DFT results

formula	symmetry	case	method	remark	volume [Å³/atom]
Si7C	Amm2, orthorhombic	-	SCAN+rVV10	-	17
Na2SnZrS4	P2/m	-	BEEF-vdW	-	23
Li2NbSbO6	R-3, rhombohedral	-	r2SCANh	-	10
Mo2C	R-3m	-	GAM	-	12
FeMn4	I4/m, tetragonal	at 12 GPa	MEAM (force field)	-	11
CsLi2TeBr	I4mm, tetragonal	-	PBEsol	-	30
Al7PSb6	I-4m2, tetragonal	-	r2SCAN	-	28
CuAl2-type In2Cu	I4/mcm	-	PBEsol	-	19
MgHgSe2	P-4m2	-	PBEsol+D3	doubtful: it relaxed to a cell whose proportions differ from the given one's by over 8%	26
W2OF8	C2/m, monoclinic	+2.4% biaxial strain in the (001) plane	LDA	-	14
SiTe	Cmc21, orthorhombic	-2% biaxial strain in the (010) plane	r2SCAN+D3(BJ)	-	28
In4AsSb3	Amm2, orthorhombic	-	MS-PBEl	-	34